Calculations on Sr2AlRhO6 (Fm-3m) with r2SCAN meta-GGA yield an average Bader volume per Sr atom of 14.9 Å³, an average Bader volume per Al atom of 3.1 Å³, an average Bader volume per Rh atom of 9.7 Å³ and an average Bader volume per O atom of 11.8 Å³.